crystal & symmetry & system & functional & result \\
\hline
SrAl3CmO7 & Cmm2 & - & DFT (r2SCAN) & theoretical band-gap energy (incl. SOC) 3.55 eV \\
hexagonal Mn2Ge & #194 & - & DFT (r2SCAN) & Mn 3d PDOS at EF (states/eV/Mn atom) 0.44; Ge 4s PDOS at EF (states/eV/Ge atom) 0.027; Ge 4p PDOS at EF (states/eV/Ge atom) 0.20 \\
tetragonal Pd8As & #139 & - & DFT (r2SCAN) & imaginary part of the interband dielectric function at 0.5 eV 118; imaginary part of the interband dielectric function at 0.75 eV 89; imaginary part of the interband dielectric function at 1 eV 62; imaginary part of the interband dielectric function at 1.25 eV 47; imaginary part of the interband dielectric function at 1.5 eV 35; imaginary part of the interband dielectric function at 2 eV 20 \\
tetragonal ScZrTiIn & #129 & - & DFT (r2SCAN) & ⟨μ_spin(Ti)⟩ including induced moments 0.90 Bohr magnetons \\
BaPdIn3 & Cmcm & - & DFT (r2SCAN) & volume 27 Å^3/atom \\
hexagonal NbRhGa & #194 & - & DFT (r2SCAN) & Nb 4d PDOS per atom integrated over occupied states 4.2; band center ε_4d − EF of occupied Nb states -2.77 eV; Rh 4d PDOS per atom integrated over occupied states 8.3; band center ε_4d − EF of occupied Rh states -3.12 eV; Ga 4s PDOS per atom integrated over occupied states 1.0; band center ε_4s − EF of occupied Ga states -7.82 eV \\
SiSF2 & Pnna & - & r²SCAN+rVV10 & nearest-neighbour bond length d(Si–F) 1.58 Å; nearest-neighbour bond length d(Si–S) 2.12 Å \\
rhombohedral Rb3K2AuSb2 & #166 & - & r²SCAN+rVV10 & magnitude of CQ(Sb) 171 MHz; highest-frequency Sb NQR line 51.2 MHz \\
monoclinic RhSnAs & #14 & 119Sn Mössbauer parameters & DFT (r2SCAN) & isomer shift (IS) at the Sn site relative to CaSnO3 or SnO2 2.22 mm/s; quadrupolar splitting for Sn -1.21 mm/s; Vzz(Sn) 14.5 ×10²¹ V/m²; electric field gradient asymmetry η at the tin nucleus 0.14 \\
Zr3CoGe2 & Pnma & - & DFT (r2SCAN) & Zr 4d PDOS at EF (states/eV/Zr atom) 0.68; Co 3d PDOS at EF (states/eV/Co atom) 0.69; Ge 4s PDOS at EF (states/eV/Ge atom) 0.006; Ge 4p PDOS at EF (states/eV/Ge atom) 0.14 \\
rhombohedral Ba7In(BO3)6 & #148 & - & DFT (r2SCAN) & bulk modulus K 64 GPa \\
Ni2SnTe2 & P63/mmc & - & r²SCAN+rVV10 & imaginary part of the interband dielectric function at 3 eV 13; imaginary part of the interband dielectric function at 5 eV 8.6 \\